am-Ga2O3, Ga atom (neighbours O at 1.80, 1.83, 1.85 and 1.86 Å; nearest metal Ga at 2.99 Å; 3.25 Å from the defect) at an O vacancy (charge +1; the missing O was bonded to 3 Ga; nearest metals Ga at 1.9 Å, Ga at 2.2 Å, Ga at 2.3 Å, Ga at 3.3 Å and Ga at 3.4 Å) by r2SCAN meta-GGA (remark: a learned potential made the glass; this form is never the stable one in HSE06) -> net s spin on the atom (in its PAW sphere) -0.001 electrons, net p spin on the atom (in its PAW sphere) -0.001 electrons, net d spin on the atom (in its PAW sphere) 0.000 electrons
amorphous In-Ga-Zn-O (In:Ga:Zn = 1:2:1), Ga atom (neighbours O at 1.83, 1.84, 1.89 and 1.92 Å; nearest metal Ga at 2.73 Å; 2.02 Å from the defect) at an O vacancy (charge +1; the missing O was bonded to 1 In and 2 Ga; nearest metals In at 1.7 Å, Ga at 2.0 Å, Ga at 2.0 Å, Ga at 3.6 Å and Ga at 3.8 Å) by LAK on r2SCAN geometries (remark: a learned potential made the glass; this form is never the stable one in HSE06) -> net s spin on the atom (in its PAW sphere) 0.001 electrons, net p spin on the atom (in its PAW sphere) 0.003 electrons, net d spin on the atom (in its PAW sphere) 0.007 electrons
amorphous In-Ga-Zn-O (In:Ga:Zn = 4:1:1), O atom (neighbours Ga at 1.83 Å (which has 4 O), In at 2.10 Å (3 O), In at 2.32 Å (5 O); 3.21 Å from the defect) at an O vacancy (charge +1; the missing O was bonded to 2 In and 1 Ga; nearest metals In at 1.5 Å, Ga at 2.6 Å, In at 2.7 Å, Zn at 3.2 Å and In at 4.7 Å) by HSE06 on r2SCAN geometries (remark: a learned potential made the glass; this form is never the stable one in HSE06) -> net s spin on the atom (in its PAW sphere) 0.005 electrons, net p spin on the atom (in its PAW sphere) 0.055 electrons
amorphous In-Ga-Zn oxide (In:Ga:Zn = 3:1:1), In atom (neighbours O at 2.04, 2.06, 2.11 and 2.18 Å; nearest metal Ga at 3.06 Å; 2.29 Å from the defect) at an O vacancy (charge +1; the missing O was bonded to 2 In, 1 Ga and 1 Zn; nearest metals Ga at 1.6 Å, In at 2.2 Å, In at 2.3 Å, Zn at 2.6 Å and Ga at 3.2 Å) by HSE06 on r2SCAN geometries (remark: a learned potential made the glass; the structure isn't a minimum in HSE06; it may ionize in a larger cell; this form is never the stable one in HSE06) -> net s spin on the atom (in its PAW sphere) 0.009 electrons, net p spin on the atom (in its PAW sphere) 0.002 electrons, net d spin on the atom (in its PAW sphere) 0.003 electrons
amorphous InZnO_x (In/Zn = 1/2), O atom (neighbours Zn at 2.00 Å (which has 4 O), Zn at 2.10 Å (4 O), In at 2.13 Å (5 O), In at 2.24 Å (6 O); 2.61 Å from the defect) at interstitial H (charge 0; as H on metal; nearest metals Zn at 1.7 Å, Zn at 1.8 Å, Zn at 2.5 Å, Zn at 3.1 Å and In at 3.3 Å) by LAK on r2SCAN geometries (remark: a learned potential made the glass; the structure isn't a minimum in HSE06; this form is never the stable one in HSE06) -> net s spin on the atom (in its PAW sphere) 0.002 electrons, net p spin on the atom (in its PAW sphere) 0.066 electrons
amorphous InGaZnO4 of low density (4.75 g/cm³), Zn atom (neighbours O at 1.82, 1.88 and 1.91 Å; nearest metal Zn at 3.08 Å; 2.15 Å from the defect) at an O vacancy (charge +1; the missing O was bonded to 1 In and 3 Zn; nearest metals In at 2.1 Å, Zn at 2.1 Å, Zn at 2.4 Å, Zn at 3.0 Å and Zn at 3.1 Å) by HSE06 on r2SCAN geometries (remark: a learned potential made the glass; it may ionize in a larger cell; this form is never the stable one in HSE06) -> net s spin on the atom (in its PAW sphere) 0.002 electrons, net p spin on the atom (in its PAW sphere) 0.004 electrons, net d spin on the atom (in its PAW sphere) 0.007 electrons
amorphous In-Ga-Zn-O (In:Ga:Zn = 1:3:2), Ga atom (neighbours O at 1.87, 1.88 and 1.89 Å; H at 1.56 Å; nearest metal Ga at 2.97 Å; 1.56 Å from the defect) at an O vacancy holding two H (charge +1; as two H on metals; the missing O was bonded to 1 In, 1 Ga and 2 Zn; nearest metals Ga at 1.7 Å, Zn at 1.9 Å, Zn at 2.3 Å, In at 2.8 Å and Zn at 3.5 Å) by LAK on r2SCAN geometries (remark: a learned potential made the glass; this form is never the stable one in HSE06) -> net s spin on the atom (in its PAW sphere) 0.004 electrons, net p spin on the atom (in its PAW sphere) 0.006 electrons, net d spin on the atom (in its PAW sphere) 0.002 electrons
amorphous In-Ga-Zn-O (In:Ga:Zn = 1:3:6), Zn atom (neighbours O at 1.88, 1.91, 2.04 and 2.12 Å; nearest metal Zn at 2.80 Å; 2.62 Å from the defect) at an O vacancy (charge +1; the missing O was bonded to 1 Ga and 2 Zn; nearest metals Ga at 1.6 Å, Zn at 1.7 Å, Zn at 2.6 Å, Ga at 3.0 Å and Zn at 3.7 Å) by LAK on r2SCAN geometries (remark: a learned potential made the glass; this form is never the stable one in HSE06) -> net s spin on the atom (in its PAW sphere) -0.002 electrons, net p spin on the atom (in its PAW sphere) -0.002 electrons, net d spin on the atom (in its PAW sphere) 0.001 electrons
amorphous InGaO_x (In/Ga = 1/2), O atom (neighbours Ga at 1.93 Å (which has 6 O), Ga at 1.97 Å (5 O), Ga at 2.20 Å (4 O), In at 2.21 Å (6 O); 3.07 Å from the defect) at an O vacancy holding one H (charge 0; as H on metal; the missing O was bonded to 2 In and 1 Ga; nearest metals In at 1.8 Å, Ga at 1.9 Å, In at 2.4 Å, Ga at 3.2 Å and Ga at 3.3 Å) by LAK on r2SCAN geometries (remark: a learned potential made the glass; it may ionize in a larger cell; this form is never the stable one in HSE06) -> net s spin on the atom (in its PAW sphere) 0.006 electrons, net p spin on the atom (in its PAW sphere) 0.049 electrons
amorphous GaZnO_x (Ga/Zn = 5/1), H atom (neighbours Ga at 1.65 Å (which has 3 O), Ga at 1.97 Å (4 O); nearest O at 2.53 and 2.53 Å) at an O vacancy holding one H (charge 0; as H on metal; the missing O was bonded to 2 Ga and 1 Zn; nearest metals Ga at 1.8 Å, Zn at 2.0 Å, Ga at 2.2 Å, Ga at 2.6 Å and Ga at 2.8 Å) by HSE06 on r2SCAN geometries (remark: a learned potential made the glass; this form is never the stable one in HSE06) -> net s spin on the atom (in its PAW sphere) 0.029 electrons
amorphous In-Ga-Zn-O (In:Ga:Zn = 2:3:1), O atom (neighbours Ga at 1.81 Å (which has 4 O), Ga at 1.84 Å (4 O), In at 2.45 Å (5 O); 2.97 Å from the defect) at an O vacancy (charge +1; the missing O was bonded to 2 In and 2 Ga; nearest metals In at 2.0 Å, In at 2.4 Å, Ga at 2.4 Å, Ga at 2.7 Å and Zn at 3.1 Å) by LAK on r2SCAN geometries (remark: a learned potential made the glass; it may ionize in a larger cell; this form is never the stable one in HSE06) -> net s spin on the atom (in its PAW sphere) 0.006 electrons, net p spin on the atom (in its PAW sphere) 0.039 electrons
amorphous Ga-Zn oxide (Ga:Zn = 1:5), Zn atom (neighbours O at 1.92, 2.01, 2.04 and 2.05 Å; nearest metal Ga at 2.81 Å; 2.71 Å from the defect) at an O vacancy holding one H (charge 0; as H on metal; the missing O was bonded to 1 Ga and 2 Zn; nearest metals Zn at 1.8 Å, Zn at 2.1 Å, Zn at 2.7 Å, Zn at 2.8 Å and Ga at 2.8 Å) by r2SCAN meta-GGA (remark: a learned potential made the glass; the structure isn't a minimum in HSE06; this form is never the stable one in HSE06) -> net s spin on the atom (in its PAW sphere) 0.002 electrons, net p spin on the atom (in its PAW sphere) 0.001 electrons, net d spin on the atom (in its PAW sphere) 0.003 electrons